Simulation summary

| Compound | System | Method | Remark | Result |
|---|---|---|---|---|
| Rh2Si-terminated MnP-type RhSi(101) / 7 atomic planes of N-terminated rock-salt TiN(111) / Rh2Si-terminated MnP-type RhSi(101) junction | written from the bottom layer up, lattice-matched with 4:14:4 surface cells, strains up to 3.8%, close-packed rows misoriented by 8° at the lower interface and 8° at the upper, upper lead in the same crystal orientation as the lower | r2SCAN | this method missed its lab check; an idealized interface; a lower structure may exist | work of adhesion between the lower RhSi and the TiN 1.94 J/m² |
| Ir/Ru/Ir trilayer of fcc Ir(111) and hcp Ru(0001), the Ru being 7 atomic planes thick | listed from the bottom up, strained by up to 0.4%, close-packed rows parallel, the two leads twinned | PBEsol | the same calculation in r2SCAN missed its lab check; an idealized interface | adhesion energy of the Ru/upper Ir interface 5.87 J/m² |